When cubic CaTaO3 [No. 221] is calculated with SevenNet-l3i5 (machine-learned potential), the ΔEf is -2.76 eV/atom.

When monoclinic PdPt3SiGe3 [No. 6] (constrained to the PdNi3SiGe3 lattice) is calculated with PBE, the computed band gap is 0.00 eV.

We ran PBE on trigonal YSc2N3 [No. 164] (-1.6% strain applied along the [1-100] axis) (remark: without LO-TO splitting) and found that its highest optical phonon frequency at Γ is 606 cm^-1.

When rhombohedral CsPt2Se3 [No. 166] (+0.5% (0001) biaxial strain) is calculated with PET-OMAD-S+D3(BJ) (machine-learned potential), the volume is 25.9 A^3/atom.

We ran AM05 on cubic HfTa2 [No. 227] and found that its volume is 19.3 A^3/atom.

We ran RPBE on Mg5Co9P7 [P-6] and found that its electronic density of states near the Fermi level (within about 0.4 eV) is 0.637 states/eV per atom.

When AlB3N4 [P-43m] (+3% uniaxial strain along [111]) is calculated with HSE06@PBE, the computed lowest direct band-gap energy E_dir is 4.881 eV.

When delta-MoN [P63mc] (-1% biaxial strain in the (0001) plane) is calculated with PBE, the electronic density of states near the Fermi level (within about 0.4 eV) is 0.416 states/eV per atom, the strain energy per atom is 4.177 meV per atom and the average in-plane normal stress (+ tensile, − compressive) is -6.229 GPa.